Computed values

1. β-Si3N4(0001) (6.0 NH2/nm², 6.0 NH/nm²), Ni atom (in C3NiO3; bonded to 3 C, and to N of the surface) of the adsorbed product of the step Ni(CO)4 → Ni(CO)3* + CO, 0.67 nm⁻² coverage: r²SCAN on r²SCAN+rVV10 geometries (remark: the product may have lower forms) Ni Bader charge (ground state) 0.55 e, Bader charge on Ni in the core-hole state, including the charge of the hole 0.64 e, extra electrons in the adsorbate's Bader volumes with the core hole relative to the ground state (overestimate of charge transfer) 0.13
2. HCOOH* → CHOH* + O* on Rh(211) precovered with 2.8 CH2CHCH2/nm², slab area 1.07 × 10⁻¹⁴ cm² per cell: optB88-vdW//rev-vdW-DF2 (remark: the same calculation in rev-vdW-DF2 missed its lab check on clean surfaces' barriers; the barrier may be too high, as the path starts above the reactants' lowest state; the layer rearranges into a higher form than its reference, and a lower one may exist) energy barrier for the surface reaction from the adsorbed initial state 1.16 eV, saddle-point energy with respect to the gaseous reactant 0.51 eV, ΔE_TS relative to the clean surface (gas-phase reference for both) 0.63 eV
3. initially bare Si(100), with buckled dimers (p(2×2)), after adding 13.5 F per nm², one impact of a neutral 15 eV Ar atom, incident along the normal, aimed at a point 0.1 Å from the middle of the widest gap between the top atoms, on a line that passes 1.44 Å from F 0.5 Å below the top and 0.89 Å from Si 3.5 Å below the top, slab at 0 K, depths below the host's highest atom, negative above it: r²SCAN molecular dynamics (remark: one trajectory, not a mean) kinetic energy of the impinging particle at a simulation time of 1.3 fs 15.03 eV, kinetic energy of the impinging particle at a simulation time of 8.9 fs 15.01 eV, kinetic energy of the impinging particle at a simulation time of 16.6 fs 14.79 eV, kinetic energy of the impinging particle at a simulation time of 24.3 fs 13.77 eV, kinetic energy of the impinging particle at a simulation time of 32.6 fs 11.32 eV, kinetic energy of the impinging particle at a simulation time of 41.7 fs 10.11 eV
4. InGaZnO4 (R3m) with Re on 11.1% of the Zn sites (1.4×10²¹ cm⁻³), crystal with Ga and Zn in separate layers, periodic array of neutral dopants, at the undoped r2SCAN lattice, site symmetry 1, no spin-orbit coupling: HSE06 on r²SCAN geometries (remark: not checked against measurements; another form is close in energy, and other methods may prefer it) E_F − E_C 1.268 eV
5. Mn_Si at the coincidence-site-lattice interface between Si-terminated NiSi2(111) and O-terminated α-quartz SiO2(0001), Si-site substitutional solute 3.5 Å off the interface plane, 1 solute per 0.88 nm², 7:4 surface-cell ratio, 19.1° in-plane rotation, SiO2 under 2.4% and 2.4% strain: DFT-r2SCAN (remark: not checked against measurements; an idealized interface, with no sites tried inside the SiO2; the partner has distorted) energy change on moving the solute from a substitutional site in bulk NiSi2 to the segregation site 0.54 eV
6. the reaction SiH4* → SiH3* + H* on Si-terminated C54-TiSi2(111) precovered with 10.3 CH3 per nm², 1.36 nm² cell: RPBE//rev-vdW-DF2 (remark: the surface itself rearranges; the layer has a lower arrangement that the search missed; may include a further rebuilding of the surface; the reactant is unbound in this method, so this means little) energy barrier for the surface reaction from the adsorbed initial state 1.30 eV
7. distorted, bare (100) slab of cubic TaN, Si atom (bonded to 3 H and Si) of intact adsorbed Si2H6, 0.65 nm⁻² coverage: r²SCAN ΔSCF on r²SCAN+rVV10 geometries (remark: not checked against measurements; the thin slab distorts; the surface is metastable, as it has a lower form; the slab is probably too thin, so it may be 0.4 eV off; at best metastable, as a reacted form is lower) work-function-corrected Si 2p3/2 BE shift (adsorbate-free surface Φ added) relative to Si bonded to 3 H and Si in gas-phase Si2H6 -2.60 eV, initial-state contribution to the Si 2p3/2 core-level shift relative to Si bonded to 3 H and Si in gas-phase Si2H6 (work function of the adsorbate-free surface added) -0.01 eV, final-state term of the Si 2p3/2 CLS (ref. Si bound to 3 H and Si in Si2H6 gas, adsorbate-free surface WF added) -2.59 eV
8. (001)-oriented polar orthorhombic Hf0.5Zr0.5O2 (space group Pca2_1) between short-circuited (110)-oriented tungsten electrodes, 8 cation planes thick, ordered alloy, bcc W strained to fit the film, abrupt single-domain model, polarization counted from cubic fluorite, polarized from bottom to top, with one added O atom in the bottom electrode, one per 79 Å², neutral cell, planes counted from the interface that the polarization points away from: r²SCAN+rVV10 (remark: not checked against measurements; the added atom left the layer that it was put in) out-of-plane polar offset Δz(cation–anion) at cation plane 2 0.29 Å, out-of-plane polar offset Δz(cation–anion) at cation plane 3 0.31 Å, out-of-plane polar offset Δz(cation–anion) at cation plane 4 0.31 Å, out-of-plane polar offset Δz(cation–anion) at cation plane 5 0.31 Å, out-of-plane polar offset Δz(cation–anion) at cation plane 6 0.32 Å, out-of-plane polar offset Δz(cation–anion) at cation plane 7 0.32 Å
9. diamond-cubic Ge, complex formed by a substitutional P impurity and a substitutional C impurity, total magnetic moment 0 μB for q = +1 and 1 μB for q = 0: DFT-r2SCAN (remark: a lower electronic state was found; the pair isn't bound at some charges; one vibration describes it poorly; such barriers missed their lab check, and real ones can be far lower) classical barrier to hole trapping by the defect in charge state 0, from configuration-coordinate curves 0.20 eV
10. adsorbate-free Cu (111) facet, surface Cu atom (bonded to H and 9 Cu, and to B of the adsorbate; 0.1 Å above the adsorbate-free surface's top heavy atom) beside the adsorbed product of the step B2H6 → H* + B2H5* (B2H6 dissociates at its B-H bond), 1.14 nm⁻² coverage: PBEsol ΔSCF on r²SCAN+rVV10 geometries (remark: its lab check passed, but had no case like this; the product may have lower forms) Cu 2p3/2 core-level binding energy relative to E_F (calibrated against one experimental peak) 932.89 eV, Cu 2p3/2 CLS relative to the substrate component 0.08 eV
11. gaseous AlMe(PH3), name: methyl(phosphine)aluminium: binary-encounter-Bethe (BEB) theory on Hartree-Fock orbitals with an ωB97M-V threshold (remark: this method missed its lab check) peak value of the total electron ionisation cross-section Q_ion 12.2 Å²
12. amorphous In-Ga-Zn oxide (In:Ga:Zn = 5:1:3), O atom (bonded to 2 In, 1 Ga and 1 Zn at 1.97 to 2.33 Å), defect-free, quenched sample 5: DFT-r2SCAN (remark: such values missed their lab check; a learned potential made the glass) ¹⁷O NMR quadrupolar coupling parameter C_Q 2.28 MHz, electric field gradient asymmetry parameter 0.22
13. gas-phase ion-pair formation e⁻ + Pd(OH)(dmap) → Pd(dmap)⁺ + OH⁻ + e⁻, dmap: 1-dimethylamino-2-propoxo: B2GP-PLYP-D3(BJ)//ωB97X-D3(BJ) (remark: not checked against measurements) E_th (thermochemical, 0 K) 7.81 eV
14. H_i defect near the interface of nitrided SiO2 on the (11-20) face of 4H-SiC, 0.2 Å into the 4H-SiC from interface 1, bonded to 1 N at charge +1, bonded to 1 Si at charge -1: DFT-r2SCAN (remark: one site in one model; the same calculation in HSE06 missed its lab check) effective electron correlation energy, U_eff, of the defect in charge state 0 -2.67 eV
15. α-quartz SiO2(10-10) with 7.6 vicinal silanols per nm², Si atom (in SiH3; bonded to 3 H, and to O of the surface) of the adsorbed product of the step O-H* + SiH3(NiPr2) → O-SiH3* + HNiPr2, coverage 0.76 per nm²: HSE06 ΔSCF on r²SCAN+rVV10 geometries (remark: its lab check passed, but had no case like this; the product may have lower forms) BE(Si 2p3/2) relative to E_vac of the surface prior to adsorption (single-line experimental calibration) 107.43 eV, Si 2p3/2 CLS relative to the substrate component -1.40 eV
16. RhAl (space group Pm-3m), randomly placed Cl atoms on Rh sites, 11.8 per 100 lattice sites, or 24% of the Rh sites, atoms at rest, averaged over directions: PBEsol + Kubo-Greenwood (remark: the lattice partly rebuilt itself on relaxing; a cell changed shape, which a film might not allow; not fully relaxed) electrical resistivity in the T → 0 limit 269 μΩ·cm, specific residual resistivity of the defects ρ_0/c 23 μΩ cm per % of sites
17. silicon vacancy close to the Si(001)/Al2O3 interface, 8.6 Å into the Si from interface 2, the lower (001) face of Si against Al2O3, at a site bonded to 4 Si: DFT-r2SCAN (remark: one site in one model; a nearby site is lower; a lower state of another sort isn't counted; a broken-symmetry spin state; the same calculation in HSE06 missed its lab check) effective electron correlation energy, U_eff, of the defect in charge state +1 0.44 eV
18. bare m-HfO2(-111) surface, recoil ejection of Hf from the surface, kick along the outward normal to the Hf atom, which has 6 Hf-O bonds to the surface and lies 0.91 Å below the highest atom, 1.31 nm² cell at 0 K, one trajectory after a recoil of 17.38 eV, the departing fragment being the kicked atoms with any ligands that hung on them, less any that have broken away: r²SCAN molecular dynamics inward force on the departing fragment at 13.65 fs 6.12 eV/Å, inward force on the departing fragment at 25.26 fs 6.51 eV/Å, inward force on the departing fragment at 41.1 fs 5.87 eV/Å, inward force on the departing fragment at 58.99 fs 5.46 eV/Å, inward force on the departing fragment at 78.66 fs 3.90 eV/Å, inward force on the departing fragment at 108.3 fs 4.36 eV/Å
19. interstitial O in the near-interface region of the Al2O3/Al0.25Ga0.75N(0001) system, 3.8 Å into amorphous Al2O3 from interface 1 (Ga face, (0001), of Al0.25Ga0.75N against Al2O3), bonded to 2 Al + 1 O at charge 0 and to 3 Al at charge -2: TASK (remark: one site in one model; a metastable level in HSE06; the same calculation in HSE06 missed its lab check) E_t − E_v (0/-1), Al0.25Ga0.75N 0.85 eV, E_t − E_v (-1/-2), Al0.25Ga0.75N 0.85 eV
20. 2H-AlN, complex formed by N-site O and N-site C, charge +1, spin 1/2, about C1 symmetry, nucleus: O with 4 Al at 1.93 to 1.96 Å, part of the defect, 3.13 Å from the atom with the most spin: r²SCAN on HSE06 geometries (remark: in a test radical the isotropic part was over 25% off the all-electron value) a_iso(¹⁷O) 1.87 MHz, ¹⁷O anisotropic HFCC A_aniso (A∥ = A_iso + 2A_aniso) -0.08 MHz
21. near-interface O dangling bond back-bonded to two Hf for amorphous HfO2 on monolayer WS2, within non-crystalline HfO2, 1.5 Å from interface no. 2: HSE06+D3(BJ) (remark: one site in one model; shallow levels aren't counted) most stable charge state for E_F at the valence band maximum of monolayer WS2 1 e, net charge of the most stable defect state when the Fermi level is aligned with the CBM of the WS2 monolayer -1 e
22. ordered Mg0.5Zn0.5Se (space group P-4m2), Se-site As, alloy with ordered site occupancies: r²SCAN+rVV10 (remark: this charge state isn't settled) d_min(As–Zn), q = +1 2.45 Å, distance of the As atom from the lattice site, charge +1 0.61 Å
23. PtF6(ads) on Pt(111): detailed balance with unit sticking on r²SCAN+rVV10//rev-vdW-DF2 (remark: the same calculation in rev-vdW-DF2 missed its lab check on binding energies) log10(k_des/s⁻¹) at 200 °C -25.1, log10(k_des/s⁻¹) at 300 °C -17.8, log10(k_des/s⁻¹) at 400 °C -12.7
24. the reaction (Cp)* → cyclo[CCHCHCHCH]* + H* on Si-terminated MnP-type RhSi(011) (axes b < a < c) precovered with 12.6 Si per nm², 1.58 nm² cell: harmonic transition-state theory on RPBE//rev-vdW-DF2 (remark: the surface itself rearranges; the barrier may be too high, as the path starts above the reactants' lowest state; the search may have missed a lower arrangement of the layer) log₁₀ of the forward rate constant k_f (s⁻¹) at 200 °C 1.7, log₁₀ of the forward rate constant k_f (s⁻¹) at 300 °C 3.8, log₁₀ of the forward rate constant k_f (s⁻¹) at 400 °C 5.4, base-10 logarithm of the per-site reverse rate constant in s⁻¹ at 300 °C and unit coverages -0.8